When cadmium incorporated on the aluminum sublattice (Cd_Al) (8-fold site) in MnFe4Al3 [No. 123] (sublattice concentration 1/12) is calculated with PBEsol, the ΔE_sub is 2.83 eV. We ran HSE06 on zincblende AlN and found that its calculated electronic band gap is 4.55 eV. As measured, AlN (F-43m) has a band gap of 5.34 eV (zinc blende, indirect). We ran PBEsol on K4ZnCdPbSn [No. 8] and found that its ΔH_f is -0.16 eV per atom. We ran SG4 on a neutral manganese monovacancy (v_Mn) (next to 4 Cr and 4 V) in VCr2Mn3 [No. 123] (cell size N_atoms = 24) and found that its electronic DOS in a window of about ±0.4 eV centered on the Fermi energy is 1.238 states/eV per atom. When La2ScPt3Si4 [No. 115] is calculated with r2SCAN+SOC, the electronic DOS in a window of about ±0.4 eV centered on the Fermi energy is 0.394 states/eV per atom. We ran r2SCAN+D3(BJ) on LiSc2BiO6 [R3] and found that its static relative permittivity is 15.6. We ran PBEsol on Y6ZnSe5 [No. 12] and found that its electronic DOS in a window of about ±0.4 eV centered on the Fermi energy is 0.403 states/eV per atom, its Hill shear modulus is 44.23 GPa, its Young's modulus (Voigt–Reuss–Hill average) is 111.7 GPa, its Hill-averaged Poisson ratio is 0.262, its longitudinal acoustic velocity (polycrystalline average) is 4.821 km/s and its v_t (polycrystal) is 2.736 km/s. When Nb substituting for Zr in Tl2ZrBr6 [R-3] (1 in 4) is calculated with evGW0@r2SCAN, the calculated widest band gap in the vicinity of the Fermi level is 1.842 eV and the calculated E_LUMO − E_HOMO is 1.710 eV. We ran HSE06 on a (110)-oriented surface of IrRh2Al3 [No. 123] (8.4 Å thick film) (remark: doubtful: it includes the strain energy of another functional's geometry) and found that its surface energy per unit area is 2.15 J m⁻². When a (100)-oriented surface of WPtAu [No. 129] (9.7 Å thick film) is calculated with r2SCAN, the work function is 4.77 eV. We ran LDA on a (110)-oriented surface of ordered CoNiGe0.5Si1.5 [No. 42] (8.8 Å thick film) and found that its magnetic moment per atom is 0.00 Bohr magnetons per atom. When Ca6Sc2Cu5Au3 [I4mm] is calculated with TM (remark: doubtful: it includes the strain energy of another functional's geometry), the ΔH_f is -0.22 eV per atom.